When Sc3AlO6 in R-3 is calculated with r²SCAN, the volumetric mass density is 3.90 g/cc, the energy relative to competing phases is -1 meV per atom and the cohesive energy of the solid is 6.99 eV atom⁻¹.